Computed values

CaMnP4O12 (space group C2/c)
functional: r2SCAN+U and HSE06
static k value: 5.6